B3LYP-D4/C-PCM gives the first transition state in the aqueous cleavage of the Si-N bond of Si(OSiH3)2(NH2)-NHSiH3 (a cluster model of silicon oxynitride) by HF with HCl (3 further explicit waters, etchant at 1 mol/L, its parts already together, associative path; at this point: Si-F forms and H transfer) a silicon–nitrogen separation along the bond to the leaving group of 1.686 Å, an imaginary frequency magnitude of 123 cm-1, an interatomic distance r(Si-F) for the developing bond of 2.404 Å and a ∠(forming bond, bond to LG) of 79 degrees. B3LYP-D4/C-PCM gives TS2 of the aqueous Si(OH)3-NHSi(NH2)3 + H2O reaction assisted by H3PO4 (Si–N cleavage, cluster model of SiN_x) (3 further explicit waters, etchant at 1 mol/L, associative path; at this point: H transfer) a silicon–nitrogen separation along the bond to the leaving group of 1.749 Å and an imaginary frequency magnitude of 369 cm-1. B3LYP-D4/C-PCM gives the third intermediate in the aqueous cleavage of the Si-N bond of Si(OSiH3)2(NH2)-NHSiH3 (a cluster model of silicon oxynitride) by HF with H3PO4 (3 further explicit waters, etchant at 1 mol/L, its parts already together, associative path; at this point: adduct) a silicon–nitrogen separation along the bond to the leaving group of 1.954 Å, a new Si–F bond length of 1.711 Å and an angle subtended at the central atom by the added group and the leaving group of 89 degrees. B3LYP-D4/C-PCM predicts that the third transition state in the aqueous cleavage of the Si-N bond of SiF3-NHSi(NH2)3 (a cluster model of silicon nitride) by HF with H3O⁺ (3 further explicit waters, etchant at 1 mol/L, its parts already together, associative path; at this point: Si-O forms) has a silicon–nitrogen separation along the bond to the leaving group of 1.955 Å, an imaginary frequency magnitude of 82 cm-1, an interatomic distance r(Si-O) for the developing bond of 3.042 Å and a ∠(forming bond, bond to LG) of 89 degrees. B3LYP-D4/C-PCM gives the third transition state in the aqueous cleavage of the Si-N bond of Si(NHSiH3)(OH)2-NHSiH3 (a cluster model of silicon nitride) by HF2⁻ with NH4⁺ (3 further explicit waters, etchant at 1 mol/L, its parts already together, associative path; at this point: Si-N breaks) a silicon–nitrogen separation along the bond to the leaving group of 2.325 Å and an imaginary frequency magnitude of 105 cm-1. B3LYP-D4/C-PCM gives the fourth first-order saddle point for rupture of the Si-N bond of the Si(NH2)2(OH)-NHSiH3 cluster (a model of silicon nitride) by OH⁻ in aqueous solution (6 further explicit waters, etchant at 1 mol/L, associative path; at this point: H transfer) a silicon–nitrogen separation along the bond to the leaving group of 1.930 Å and an imaginary frequency magnitude of 984 cm-1. B3LYP-D4/C-PCM predicts that the first transition state for cleavage of the Si-N bond in the silicon nitride cluster model Si(NH2)3-NH2 by aqueous OH⁻ (4 further explicit waters, etchant at 1 mol/L, associative path; at this point: Si-O forms) has a silicon–nitrogen separation along the bond to the leaving group of 1.730 Å, an imaginary frequency magnitude of 126 cm-1, an interatomic distance r(Si-O) for the developing bond of 2.554 Å and a ∠(forming bond, bond to LG) of 80 degrees. B3LYP-D4/C-PCM predicts that TS3 for NH3-assisted Si–N hydrolysis of Si(OH)2F-NHSiH3 (Si3N4 cluster model) in water (3 further explicit waters, etchant at 1 mol/L, associative path; at this point: Si-N breaks) has a silicon–nitrogen separation along the bond to the leaving group of 2.393 Å and an imaginary frequency magnitude of 173 cm-1. B3LYP-D4/C-PCM predicts that the first TS in the aqueous-phase, H3PO4-promoted hydrolysis of the Si-N bond of SiCN modeled as the cluster SiF3-NHSi(CH3)3 (3 further explicit waters, etchant at 1 mol/L, associative path; at this point: Si-O forms) has a silicon–nitrogen separation along the bond to the leaving group of 1.686 Å, an imaginary frequency magnitude of 141 cm-1, an interatomic distance r(Si-O) for the developing bond of 2.288 Å and a ∠(forming bond, bond to LG) of 83 degrees. B3LYP-D4/C-PCM gives the second intermediate of the SiF3–N(SiH3)2 cluster (modelling silicon nitride) during acid hydrolysis of its Si–N bond with H3O⁺ in water (2 further explicit waters, etchant at 1 mol/L, associative path; at this point: adduct) a silicon–nitrogen separation along the bond to the leaving group of 1.856 Å, a new Si–O bond length of 1.693 Å and an angle subtended at the central atom by the added group and the leaving group of 118 degrees. B3LYP-D4/C-PCM predicts that the second intermediate in the aqueous cleavage of the Si-N bond of Si(NH2)(OH)2-N(SiH3)2 (a cluster model of silicon nitride) by H2F3⁻ (3 further explicit waters, etchant at 1 mol/L, associative path; at this point: adduct) has a silicon–nitrogen separation along the bond to the leaving group of 1.836 Å. B3LYP-D4/C-PCM gives the second transition state (TS2) for breaking the Si-N bond of the Si3N4 model cluster Si(OH)3-NHSiH3 with H3PO4 in water (1 further explicit water, etchant at 1 mol/L, associative path; at this point: Si-N breaks) a silicon–nitrogen separation along the bond to the leaving group of 2.532 Å and an imaginary frequency magnitude of 124 cm-1. B3LYP-D4/C-PCM gives intermediate 2 for water attack cleaving the Si–N bond of SiF3–NHCH3, a cluster model of SiCN, in aqueous solution (3 further explicit waters, in pure water, associative path; at this point: adduct) a silicon–nitrogen separation along the bond to the leaving group of 1.738 Å, a new Si–O bond length of 1.699 Å and an angle subtended at the central atom by the added group and the leaving group of 122 degrees. B3LYP-D4/C-PCM gives the second transition state in the aqueous cleavage of the Si-N bond of Si(NHSiH3)F2-NHSiH3 (a cluster model of silicon nitride) by HF with HCl (3 further explicit waters, etchant at 1 mol/L, its parts already together, associative path; at this point: 2 H transfers) a silicon–nitrogen separation along the bond to the leaving group of 1.787 Å and an imaginary frequency magnitude of 976 cm-1. B3LYP-D4/C-PCM predicts that the intermediate in the aqueous cleavage of the Si-N bond of SiH(OH)2-NHSiH3 (a cluster model of silicon nitride) by two HF (3 further explicit waters, etchant at 1 mol/L, its parts already together, associative path; at this point: adduct) has a silicon–nitrogen separation along the bond to the leaving group of 2.074 Å, a new Si–F bond length of 1.693 Å and an angle subtended at the central atom by the added group and the leaving group of 176 degrees. B3LYP-D4/C-PCM gives the silicon nitride cluster model Si(OH)3-NH2 in the second intermediate state of its Si–N bond-breaking reaction with aqueous HF2⁻ (1 further explicit water, etchant at 1 mol/L, associative path; at this point: adduct) a silicon–nitrogen separation along the bond to the leaving group of 1.965 Å, a new Si–F bond length of 1.727 Å and an angle subtended at the central atom by the added group and the leaving group of 176 degrees.